Calculated properties

* cobalt beryllium boride (Co₃Be₄B₂) (P6̄2m, hexagonal): r2SCAN meta-GGA shear modulus 138 GPa, Young's modulus 340 GPa
* cobalt platinum silicide (CoPtSi) (Pnma, orthorhombic): r2SCAN meta-GGA shear modulus 74 GPa, Young's modulus 200 GPa
* LiLaZn12 (Fm-3c): r2SCAN meta-GGA shear modulus 60 GPa, Young's modulus 148 GPa
* Hg2Hf7O16 (R-3): r2SCAN meta-GGA shear modulus 77 GPa, Young's modulus 205 GPa
* francium cesium selenide (Fr₂Cs₂Se) (R3̄m, rhombohedral): r2SCAN meta-GGA shear modulus 2 GPa, Young's modulus 5 GPa
* Bi2OSe2 (P4/nmm): r2SCAN meta-GGA shear modulus 21 GPa, Young's modulus 56 GPa
* CSY₃ (C2, monoclinic): DFT (PBEsol) shear modulus 55 GPa, Young's modulus 135 GPa
* magnesium niobium oxide (MgNb₆O₁₆) (P1, triclinic): r2SCAN meta-GGA shear modulus 52 GPa, Young's modulus 135 GPa
* Mg2MnCu3Bi3 (Imm2): r2SCAN meta-GGA shear modulus 33 GPa, Young's modulus 85 GPa
* AsK₂LiO₄ (P2₁/c, monoclinic): DFT (PBEsol) shear modulus 12 GPa, Young's modulus 32 GPa
* Lu2O3 (Pbcn): r2SCAN meta-GGA shear modulus 81 GPa, Young's modulus 211 GPa; vs lab value: Lu2O3 (Ia-3): Young's modulus 204 GPa; Lu2O3 (Mn2O3 type, Ia-3): shear modulus 69.31 GPa (polycrystal, 293 K, 96% dense, resonance)
* Al₂B₆Fe₂Si (Cmmm, orthorhombic): DFT (PBEsol) shear modulus 117 GPa, Young's modulus 299 GPa
* CaN₂Si (P2₁2₁2₁, orthorhombic): r2SCAN meta-GGA shear modulus 86 GPa, Young's modulus 214 GPa
* intermetallic Fe₈NiRh₃ (P4/mmm, tetragonal): r2SCAN meta-GGA shear modulus 87 GPa, Young's modulus 228 GPa
* CsInO2 (I-42d): r2SCAN+rVV10 shear modulus 18 GPa, Young's modulus 49 GPa
* intermetallic Mo₂CuIn₈ (P4/mmm, tetragonal): r2SCAN meta-GGA shear modulus 52 GPa, Young's modulus 130 GPa